DFT results

formula	space group	theory	remark	result
hexagonal Ni3Ge2	No. 187	r2SCAN, harmonic	-	lowest optical phonon frequency ω_opt(Γ) in r2SCAN (< 0 if imaginary) 91 1/cm; r2SCAN maximum zone-center phonon frequency without the nonanalytic correction 340 1/cm; lowest phonon frequency at cell-doubling wave vectors from r2SCAN (negative values denote imaginary modes) 51 1/cm; frequency of the leading phonon instability in r²SCAN (negative, 0 if no mode is unstable) 0 1/cm; max. phonon freq. (r2SCAN) 358 1/cm; average phonon frequency (r2SCAN) 177 1/cm
Ba2SnTe4	Ama2	r2SCAN+rVV10	-	G-modulus 12 GPa; Young's modulus 31 GPa
Hf2Pt2SnGe	Pmn21	HSE06 hybrid DFT	-	computed band gap E_g 0.00 eV
tetragonal Pr2O2Te (praseodymium oxytelluride)	No. 139	r2SCAN meta-GGA	4f moments left out	magnetic moment 0.00 μ_B/atom
monoclinic Sr6CuFe2WO14	No. 5	r2SCAN+U	-	cell volume per atom 12.9 A^3/atom
trigonal AgCo7Au8O16	No. 164	r2SCAN+U	-	G-modulus 67 GPa; Young's modulus 179 GPa
tetragonal NaSr2Mg2O2F5	No. 139	r2SCAN+rVV10	-	cell volume per atom 12.7 A^3/atom
(011)-oriented monoclinic Ag2CdSnSe2S2 surface	No. 4	r2SCAN+rVV10	-	surface energy 0.45 J m-2
Cs2Cu3Au3S4	P-3m1	r2SCAN+rVV10	-	formation energy from the elements -0.56 eV per atom
monoclinic ordered BeGeAs0.5P1.5	No. 7	G₀W₀@r2SCAN (with r2SCAN's spin-orbit coupling added)	-	computed E_g^dir (G0W0+SOC) 1.85 eV; lowest direct bandgap relative to the fundamental bandgap (one-shot GW with spin-orbit interaction) 0.30 eV
In7Te10	R32	HSE06 with spin-orbit coupling where it matters, at 300 K	-	valence-band DOS effective mass m_d* from HSE06 1.72 m_0
triclinic Ac2Si2S7	No. 2	HSE06 hybrid DFT	-	computed smallest direct gap 3.62 eV; computed electronic band gap E_g with SOC included 3.54 eV